Computed values

We ran DFT-r2SCAN on Mg1 Sn1 Sr1 [Pnma] (remark: may be too low, without LO-TO splitting) and found that its highest phonon frequency ω_max is 239 cm^-1.
When Rh2 Se4 Zn1 [Fd-3m] is calculated with DFT-r2SCAN, the highest phonon frequency ω_max is 272 cm^-1, the zone-center wavenumber ν_LO of the highest longitudinal mode is 272 cm^-1, the average phonon frequency ⟨ω⟩ is 178 cm^-1, the Θ_D from the first moment of the phonon DOS is 342 K, the maximum phonon gap width Δω_max is 6 cm^-1 and the zero-point vibrational energy is 33.2 meV/atom.
We ran DFT-r2SCAN on alumotantite (AlTaO4) and found that its highest phonon frequency ω_max is 870 cm^-1, its average phonon frequency ⟨ω⟩ is 433 cm^-1, its Θ_D from the first moment of the phonon DOS is 830 K, its maximum phonon gap width Δω_max is 0 cm^-1, its zero-point vibrational energy is 80.5 meV/atom and its mass-specific isochoric heat capacity at 298 K is 0.382 J g⁻¹ K⁻¹.
We ran DFT-r2SCAN on BaPtSi [P213] and found that its highest phonon frequency ω_max is 361 cm^-1, its average phonon frequency ⟨ω⟩ is 161 cm^-1, its Θ_D from the first moment of the phonon DOS is 308 K, its maximum phonon gap width Δω_max is 89 cm^-1, its zero-point vibrational energy is 29.9 meV/atom and its mass-specific isochoric heat capacity at 298 K is 0.194 J g⁻¹ K⁻¹.
We ran DFT-r2SCAN on LiYSiO4 [P21/c] and found that its highest phonon frequency ω_max is 1036 cm^-1, its zone-center wavenumber ν_LO of the highest longitudinal mode is 1036 cm^-1, its average phonon frequency ⟨ω⟩ is 444 cm^-1, its Θ_D from the first moment of the phonon DOS is 852 K, its maximum phonon gap width Δω_max is 197 cm^-1 and its zero-point vibrational energy is 82.6 meV/atom.
We ran DFT-r2SCAN on Cs3 H5 Mg1 [I4/mcm] and found that its highest phonon frequency ω_max is 1340 cm^-1, its average phonon frequency ⟨ω⟩ is 425 cm^-1, its Θ_D from the first moment of the phonon DOS is 815 K, its maximum phonon gap width Δω_max is 464 cm^-1, its zero-point vibrational energy is 79.0 meV/atom and its mass-specific isochoric heat capacity at 298 K is 0.369 J g⁻¹ K⁻¹.
We ran DFT-r2SCAN on Nd3 O7 Sb1 [Cmcm] and found that its highest phonon frequency ω_max is 733 cm^-1, its average phonon frequency ⟨ω⟩ is 320 cm^-1, its Θ_D from the first moment of the phonon DOS is 615 K, its maximum phonon gap width Δω_max is 12 cm^-1, its zero-point vibrational energy is 59.6 meV/atom and its mass-specific isochoric heat capacity at 298 K is 0.329 J g⁻¹ K⁻¹.
We ran r2SCAN+U on La2FeO5 [Pnma] (remark: has imaginary modes; may be too low, without LO-TO splitting) and found that its highest phonon frequency ω_max is 717 cm^-1.
When BPSe4 [P222] is calculated with r2SCAN+rVV10, the highest phonon frequency ω_max is 668 cm^-1 and the zone-center wavenumber ν_LO of the highest longitudinal mode is 668 cm^-1.
When Cr1 O3 V1 [R-3] is calculated with r2SCAN+U, the highest phonon frequency ω_max is 688 cm^-1, the zone-center wavenumber ν_LO of the highest longitudinal mode is 671 cm^-1, the average phonon frequency ⟨ω⟩ is 405 cm^-1, the Θ_D from the first moment of the phonon DOS is 777 K, the maximum phonon gap width Δω_max is 23 cm^-1 and the zero-point vibrational energy is 75.3 meV/atom.
When minrecordite (CaZn(CO3)2) is calculated with DFT-r2SCAN, the highest phonon frequency ω_max is 1568 cm^-1, the zone-center wavenumber ν_LO of the highest longitudinal mode is 1568 cm^-1, the average phonon frequency ⟨ω⟩ is 550 cm^-1, the Θ_D from the first moment of the phonon DOS is 1056 K, the maximum phonon gap width Δω_max is 306 cm^-1 and the zero-point vibrational energy is 102.3 meV/atom.
We ran DFT-r2SCAN on Cu3 Nb1 S2 Te2 [Cmm2] and found that its highest phonon frequency ω_max is 426 cm^-1, its zone-center wavenumber ν_LO of the highest longitudinal mode is 426 cm^-1, its average phonon frequency ⟨ω⟩ is 172 cm^-1, its Θ_D from the first moment of the phonon DOS is 331 K, its maximum phonon gap width Δω_max is 123 cm^-1 and its zero-point vibrational energy is 32.1 meV/atom.
We ran DFT-r2SCAN on Ag1 O4 S1 [P-1] and found that its highest phonon frequency ω_max is 1141 cm^-1 and its zone-center wavenumber ν_LO of the highest longitudinal mode is 1141 cm^-1.
We ran r2SCAN+U on layered Li2MnO3 [C2/m] and found that its highest phonon frequency ω_max is 718 cm^-1, its zone-center wavenumber ν_LO of the highest longitudinal mode is 707 cm^-1, its average phonon frequency ⟨ω⟩ is 418 cm^-1, its Θ_D from the first moment of the phonon DOS is 801 K, its maximum phonon gap width Δω_max is 0 cm^-1 and its zero-point vibrational energy is 77.7 meV/atom.
We ran DFT-r2SCAN on CrB-type SrGe and found that its highest phonon frequency ω_max is 193 cm^-1, its average phonon frequency ⟨ω⟩ is 119 cm^-1, its Θ_D from the first moment of the phonon DOS is 228 K, its maximum phonon gap width Δω_max is 18 cm^-1, its zero-point vibrational energy is 22.1 meV/atom and its mass-specific isochoric heat capacity at 298 K is 0.302 J g⁻¹ K⁻¹.
We ran DFT-r2SCAN on Ag3 F8 Ru1 [C222] (remark: has imaginary modes; may be too low, without LO-TO splitting) and found that its highest phonon frequency ω_max is 620 cm^-1.